Calculated properties

Task: estimate the LDA on r2SCAN+rVV10 geometries result for a polar Pca2_1 HfO2(001) slab between the Ti faces of two TiN(111) electrodes shorted together (8 cation planes thick, rock-salt TiN strained to fit the film, abrupt single-domain model, polarization counted from cubic fluorite, with 1/2 O removed and 1/2 N added for each outermost cation at its top interface, polarized toward the top interface) (remark: not checked against measurements; includes any change in the interface's reconstruction).
Answer: energy change from the stoichiometric interface (relative to O2 and N2 at 0 K, uncorrected) 1.62 eV per O replaced